Simulation summary

At the harmonic transition-state theory on rev-vdW-DF2 level, SiF2I2* → SiF2I* + I* on Si-terminated ZrSi2(021) (c < a < b) (remark: this method missed its lab check on barriers; the saddle has no imaginary mode on a rigid slab; the saddle is mainly another motion than the bond's breaking) shows a log10 of the forward rate coefficient in s⁻¹ at 200 °C of 12.1, a log10 of the forward rate coefficient in s⁻¹ at 300 °C of 12.1, a log10 of the forward rate coefficient in s⁻¹ at 400 °C of 12.1, a common logarithm of the rate constant of the back reaction in s⁻¹ per site, at 300 °C and unit coverages of -2.9 and a log10 of the fraction of gas-phase collisions with the surface that lead to reaction at 300 °C of -0.2.
At the r2SCAN+rVV10 level, the ligand transfer Cl* + Al(CH3)3 → CH3* + AlCl(CH3)2, which hands CH3 to a top La atom (originally bonded to 8 Cl) on LaCl3 surface with (10-10) orientation (in-plane supercell area: 1.96 nm2) (remark: not checked against measurements) shows an adsorption energy of the unreacted molecule (negative = exothermic) of -1.00 eV, a reaction energy from the separated reactants to the separated products of 1.00 eV, an energy of the adsorbed products relative to the separated reactants, before desorption of 0.38 eV and a desorption energy (E_des) of the gas-phase product of 0.62 eV.
At the optB88-vdW//rev-vdW-DF2 level, I loss from SiI2N(C(CH3)(NCH(CH3)2))(CH(CH3)2)* to give SiIN(C(CH3)(NCH(CH3)2))(CH(CH3)2)* + I* on CoSi(100) (Co/Si-terminated) (remark: the same calculation in rev-vdW-DF2 missed its lab check; close to its periodic image, so may depend on the cell's size) shows an activation barrier relative to the adsorbed reactant of 0.13 eV.
At the r²SCAN level, the aluminum vacancy in AlAs (aluminium arsenide) (spin-polarized, total moment 2 μB at charge state +1 and 3 μB at charge state 0, not the lowest-energy structure but a metastable one at charge state +1) (remark: the same atoms are lower as another defect; may be a broken-symmetry spin state; the spin is unsure; one charge would lose its carrier to a band; from an extrapolated curve; such values missed their lab check) shows a Franck–Condon shift dFC in charge state +1, from the geometry of charge state 0 of 0.09 eV and a Huang-Rhys parameter for charge state +1, from the relaxed geometry of charge state 0 of 6.2.